{"compound": "a-ZrF4", "system": "reaction ZrBr2* + F* + HBr(g) → ZrBr3* + HF(g) at a top Zr atom (originally bonded to 6 F), cell area 1.39 nm²", "method": "rev-vdW-DF2//r2SCAN+rVV10", "remark": "not checked against measurements; a state may be metastable; one site of one small amorphous model", "reaction energy of the ligand's uptake [eV]": 0.81}